Computed values

Crystal & Symmetry & System & Method & Remark & Result \\
\hline
ScRhZn4 & F-43m & +1.2% uniaxial strain along [001] & PBEsol+DMFT & - & max. long-lived d moment (PM state) 0.008 Bohr magnetons; maximum equal-time d-shell moment 1.111 Bohr magnetons \\
Hf$_2$Ni$_2$GaSb & I$\bar{4}$2d & - & PBEsol+DMFT & - & max. long-lived d moment (PM state) 0.025 Bohr magnetons; maximum equal-time d-shell moment 1.006 Bohr magnetons \\
ZrNiCuAl & F$\bar{4}$3m & biaxial ε$_∥$ = -0.75%, (001) plane & PBEsol+DMFT & - & max. long-lived d moment (PM state) 0.064 Bohr magnetons; maximum equal-time d-shell moment 1.006 Bohr magnetons; mass enhancement m*/m 1.126 \\
Sc$_3$CoAl$_3$Ge$_2$ & P$\bar{6}$2m & - & PBEsol+DMFT & - & max. long-lived d moment (PM state) 0.090 Bohr magnetons; maximum equal-time d-shell moment 1.377 Bohr magnetons; mass enhancement m*/m 1.066 \\
Zr$_6$Cr$_3$IrPt$_2$ & Cmmm & - & PBEsol+DMFT & - & max. long-lived d moment (PM state) 0.926 Bohr magnetons; maximum equal-time d-shell moment 2.185 Bohr magnetons; mass enhancement m*/m 1.578 \\
Hf2IrCo3 & R-3m & - & PBEsol+DMFT & - & max. long-lived d moment (PM state) 0.414 Bohr magnetons; maximum equal-time d-shell moment 1.513 Bohr magnetons; mass enhancement m*/m 1.510 \\
Ag$_2$CrInO$_4$ & C2/m & - & PBEsol+DMFT & not the ground state & max. long-lived d moment (PM state) 2.949 Bohr magnetons; maximum equal-time d-shell moment 3.082 Bohr magnetons \\
LiNbO3-type ZnTiO3 & R3c & +3% biaxial strain in the (0001) plane & PBEsol+DMFT & - & max. long-lived d moment (PM state) 0.037 Bohr magnetons; maximum equal-time d-shell moment 1.164 Bohr magnetons \\